Mo$_3$VS$_5$Se$_3$ in P3m1, neutral Se-site vacancy (site 2 of 3), 36-atom simulation cell
functional: r²SCAN+D3(BJ)
DOS near E$_F$ (about ±0.4 eV): 0.137 states/eV per atom
DOS spin polarization near E$_F$: -34.65 %
net magnetic moment of the simulation cell (spin only): 2.885 μB
largest local magnetic moment (spin contribution): 0.959 μB

Hf2Al2Si2C5 in R3m
functional: DFT-HSE06
DOS near E$_F$ (about ±0.4 eV): 0.115 states/eV per atom